Computed values

CaAl2Ge2 [P-3m1]
functional: PBE
bulk elastic modulus: 57 GPa

orthorhombic Ni2AgLiF6 [Immm]
functional: PBEsol
total magnetic moment per atom: 0.00 μB/atom

rhombohedral PtCa4O6 [R-3c]
functional: r²SCAN+rVV10
total magnetic moment per atom: 0.00 μB/atom

tetragonal Pt5ScP [P4/mmm]
functional: r2SCAN
ρ_calc: 16.06 g/cm^3
decomposition energy (negative if stable): -66 meV atom⁻¹
cohesive energy per atom: 6.03 eV atom⁻¹
N(E_F): 0.17 per eV per atom

LuGaWO6 [P312]
functional: HSE06
calculated band gap E_g: 4.30 eV

CsLiCl2 [P4/nmm]
functional: HSE06
calculated E_g (direct): 6.62 eV
ρ_calc: 3.02 g/cm^3
decomposition energy (negative if stable): 14 meV atom⁻¹

rhombohedral ScRbS2 [R-3m]
functional: G0W0 with the Bethe-Salpeter equation (from r²SCAN)
remark: estimated for the indirect exciton, with the direct one at 3.93 eV
calculated optical energy gap from BSE on top of G0W0: 3.02 eV

K5Ni2O6 [Cm]
functional: r2SCAN
total magnetic moment per atom: 0.08 μB/atom